Compound	Space group	Case	Method	Remark	Result
ruthenium phosphide Ru₂P	Pnma	(0 1 0)-oriented surface, thickness t = 7.7 Å	DFT-PBEsol	-	density of states N(E) averaged over approximately EF ± 0.2 eV 1.099 states/eV per atom
3R-CaSi₂(10-11)	R-3m	thickness t = 12.9 Å	DFT-PBEsol	-	density of states N(E) averaged over approximately EF ± 0.2 eV 0.414 states/eV per atom
platinum germanide PtGe₂	Pnnm	(0 1 0)-oriented surface, thickness t = 6.2 Å	DFT-PBEsol	-	density of states N(E) averaged over approximately EF ± 0.2 eV 0.533 states/eV per atom
ordered FeSe₀.₅Te₀.₅	P4/nmm	atomically thin sheet, thickness of 3 layers	PBE+D3(BJ)	-	density of states N(E) averaged over approximately EF ± 0.2 eV 0.634 states/eV per atom; spin polarization ratio near the Fermi energy 18.35 %; maximum atom-resolved spin moment 1.851 μB
yttrium bromide YBr	P-3m1	atomically thin sheet, thickness of 3 layers	DFT (LDA)	-	density of states N(E) averaged over approximately EF ± 0.2 eV 1.376 states/eV per atom
NiAs-type MnSb(10-10)	P6₃/mmc	thickness t = 3.5 Å	DFT-PBEsol	-	density of states N(E) averaged over approximately EF ± 0.2 eV 0.463 states/eV per atom; spin polarization ratio near the Fermi energy -38.58 %; maximum atom-resolved spin moment 3.421 μB
CrB-type CaSi(0 0 1)	Cmcm	thickness t = 9.7 Å	DFT-PBEsol	doubtful	density of states N(E) averaged over approximately EF ± 0.2 eV 0.253 states/eV per atom
L12 NbCo₃	-	-	DFT-PBE	-	density of states N(E) averaged over approximately EF ± 0.2 eV 0.972 states/eV per atom; avg. Fermi velocity vF 2.644 10⁵ m/s